DFT results

formula & space group & method & average volume per atom [Å^3/atom] \\
\hline
PbGaAlTe$_{4}$ & P4/nbm, #125 & hybrid DFT (HSE06) & 32.3 \\